Calculated properties

Sn3Se4 (C2/m, No. 12), -1% biaxial strain in the (001) plane | HSE06 | calculated band gap 0.00 eV
tetragonal triuranium silicide, +3.6% biaxial strain in the (100) plane | GAM | density of states within about 0.2 eV of the Fermi level 2.755 states/eV per atom
ordered Mg0.5Cd0.5Sn2O3 (Pm, No. 6), +1% biaxial strain in the (001) plane | PBEsol+D3(BJ) | calculated band gap 0.22 eV
PbIn2Te4 (I422, No. 97) | PET-OMat-S (machine-learned potential) | lowest optical phonon at the zone centre (negative if imaginary) -51.08 cm⁻¹
YC (yttrium monocarbide) (Cmcm, No. 63) | SevenNet-l3i5 (machine-learned potential) | volume 15.4 Å³ per atom
La9Ni2Sn3 (P-3m1, No. 164) | r²SCAN | density 6.594 g/cm³ | mean distance to the nearest neighbour 2.882 Å | lattice constant a 7.424 Å | lattice constant c 9.094 Å | mean distance from the Ni site to its 6 nearest neighbours 2.673 Å
CrNi2Ga (P4/mmm, No. 123) | HSE06 | density of states within about 0.2 eV of the Fermi level 0.358 states/eV per atom | spin polarisation near the Fermi level 15.63 % | largest spin moment on one atom 3.459 μB
Co2PtTiSi2 (P-4m2, No. 115) | PET-OMat-S (machine-learned potential) (remark: without LO-TO splitting) | highest zone-center phonon frequency 397 cm⁻¹
PtCu (Pm-3m) | r²SCAN (remark: doubtful: the cell is unstable against strain in DFT) | elastic constant C11 205.0 GPa | elastic constant C12 222.1 GPa | elastic constant C44 106.0 GPa
YCu2AlGa (I4mm, No. 107), at 5 GPa | SevenNet-0 (machine-learned potential) | volume 16.4 Å³ per atom
CaRh2S6 (P-31m) | r²SCAN+SOC | formation energy -0.66 eV per atom
B7N2P5 (I-4m2, No. 119) | PBEsol | volume 9.9 Å³ per atom
La2BiTe (Cmme, No. 67) | r²SCAN | density of states within about 0.4 eV of the Fermi level 0.520 states/eV per atom | shear modulus (Hill average) 28.74 GPa | Young's modulus (Hill average) 73.24 GPa | Poisson's ratio (Hill average) 0.274 | longitudinal speed of sound in a polycrystal 3.592 km/s | transverse speed of sound in a polycrystal 2.003 km/s
Ir12FeCo2 (I4/m) | PBEsol | density of states within about 0.4 eV of the Fermi level 1.101 states/eV per atom | spin polarisation near the Fermi level 0.79 % | largest spin moment on one atom 2.319 μB
C10H12O8 (P-1, No. 2), at 4.5 GPa | rVV10 | hole mass (harmonic mean over directions) 3.447 m_e
ScMnGe (P4/nmm) | r²SCAN+rVV10 | net magnetic moment 1.25 μB per atom